polar o-phase (Pca21) Hf$_{0.5}$Zr$_{0.5}$O$_{2}$ (111) layer between two grounded Ir (111) contacts, 6 cation planes thick, ordered alloy, fcc Ir strained to fit the film, abrupt single-domain model, polarization counted from cubic fluorite, polarized from bottom to top, with one O vacancy just above cation plane 5 from the bottom (by its place in the cubic fluorite), on a site that is fourfold in the bulk, one per 45 Å², neutral cell by RPBE on r²SCAN+rVV10 geometries (remark: not checked against measurements) → ΔE$_{vac}$ (ref. O$_{2}$, 0 K, uncorrected) 4.66 eV
polar o-phase (Pca21) Hf$_{0.5}$Zr$_{0.5}$O$_{2}$ (111) layer between two grounded Pt (111) contacts, 6 cation planes thick, ordered alloy, fcc Pt strained to fit the film, abrupt single-domain model, polarization counted from cubic fluorite, polarized from bottom to top, with one O vacancy just above cation plane 5 from the bottom (by its place in the cubic fluorite), on a site that is threefold in the bulk, one per 45 Å², neutral cell by PBEsol with a finer k-mesh on r²SCAN+rVV10 geometries (remark: not checked against measurements; an electrode reconstructed; the vacancy moved to another sort of site, and these values are for that one) → ΔE$_{vac}$ (ref. O$_{2}$, 0 K, uncorrected) 2.97 eV